Calculated properties

Crystal & Symmetry & Case & Functional & Result \\
\hline
trigonal Sn$_{3}$Zn$_{2}$CdSe$_{3}$Te$_{3}$ & P31m, No. 157 & - & DFT-HSE06 & calculated minimum direct energy gap 1.757 eV \\
trigonal InGaWO$_{6}$ & P$\bar{3}$1c, No. 163 & -1.5% uniaxial strain along [0001] & DFT-HSE06 & calculated minimum direct energy gap 4.271 eV; energy relative to the unstrained structure 1.463 meV/atom; uniaxial stress (+ tensile, − compressive) -2.499 GPa \\
monoclinic Ba$_{2}$Ca$_{2}$Cd$_{2}$AsPBi$_{2}$ & Cm, No. 8 & - & r²SCAN0 & calculated minimum direct energy gap 1.655 eV \\
CdZn6Se7 & R3m & - & vdW-DF & calculated minimum direct energy gap 1.114 eV \\
monoclinic ZnYGaSe$_{2}$Te$_{2}$ & C2, No. 5 & - & HSE03 & calculated minimum direct energy gap 1.624 eV; hole effective mass m$_{h}$* harmonically averaged over directions 0.468 mₑ \\
MgAl2GeO6 & P-3m1 & -1.6% biaxial strain in the (0001) plane & QSGW & calculated minimum direct energy gap 4.455 eV \\
orthorhombic C$_{4}$H$_{12}$Si & Pnma, No. 62 & at 8 GPa & HSE06+D3 & calculated minimum direct energy gap 7.891 eV \\
tetragonal NaCuHgSiS$_{4}$ & I$\bar{4}$, No. 82 & on the lattice of CuAgHgSiS4 & DFT-PBEsol & calculated minimum direct energy gap 0.794 eV \\
tetragonal La$_{2}$Hf$_{2}$O$_{5}$Se$_{2}$ & I4/mmm, No. 139 & +1.5% biaxial strain in the (001) plane & TASK & calculated minimum direct energy gap 3.085 eV \\
tetragonal CS$_{2}$ & P4$_{2}$/mnm, No. 136 & - & HSE06+D3 & calculated minimum direct energy gap 4.068 eV \\
C6H14N2 & P21/c & +2.25% biaxial strain in the (001) plane, other dimensions held & rVV10 & calculated minimum direct energy gap 4.209 eV \\
Cd5MgS3Te3 & Cm & - & GLLB-SC & calculated minimum direct energy gap 1.541 eV \\